## C (space group Fd-3m)
optB88-vdW results
energy per atom referenced to the P63/mmc structure: 96.10 meV/atom